Fe7Co (space group P-6m2), (11-20) surface, 4.9 Å film | HSE06 hybrid DFT (remark: doubtful) | near-Fermi-level density of states (DOS, window half-width ≈ 0.2 eV) 0.468 states/eV per atom
Cs$_{2}$AlHF$_{4}$ (space group P4/mmm) | r2SCAN meta-GGA | average electron effective mass 0.86 m₀
Ga6Al2As7Sb (space group Cm) | MS2 | calculated E$_{g}$ 0.85 eV
ScWCr$_{4}$ (space group F$\bar{4}$3m), neutral V$_{\mathrm{Cr}}$, 24-atom supercell | r2SCAN meta-GGA | avg. 1NN radial relaxation around the defect (+ outward, − inward) -0.073 Å | largest displacement of a host atom 0.097 Å